When a free-standing (111) film of 5 cation layers cut from monoclinic (P21/c) Hf0.5Zr0.5O2 (Hf and Zr in alternate planes, with 4 × (O replaced by NH) on each face per 49 Å² cell) is calculated with r2SCAN+rVV10 (remark: not checked against measurements), the surface stress σ_s parallel to the 7.29 Å side of the cell (+ tensile, − compressive) is 3.06 N/m, the diagonal component of the surface stress tensor perpendicular to the 7.29 Å lattice vector (tension taken as positive) is 1.02 N/m and the abs. shear surface stress (along the 7.29 Å cell axis) is 1.19 N/m.